La2Pt7Al12 (P-6) was studied in r²SCAN, where its reflectance at 450 nm equals 45 %, its reflectance at 550 nm equals 48 %, its reflectance at 633 nm equals 52 % and its reflectance at 650 nm equals 53 %.

Ca6NiN5 (P63/mcm) was studied in r²SCAN, where its NN Ni–N separation equals 1.79 Å and its NN Ca–N separation equals 2.40 Å.

Within r2SCAN+rVV10 shifted to the HSE06 gap, CdInPS (R3m) is found to have a long-wavelength index of refraction of 2.66, a high-frequency relative permittivity of 7.07, a n at 589 nm of 2.94, a double refraction at long wavelengths of 0.055, a birefringence Δn at 589 nm of 0.007 and a threshold energy for direct absorption of 1 per micrometer of 1.65 eV.

CaLaFe2O6 (P21/m) was studied in r2SCAN+U, where its NN Fe–O separation equals 1.94 Å, its NN Ca–O separation equals 2.38 Å and its NN La–O separation equals 2.43 Å.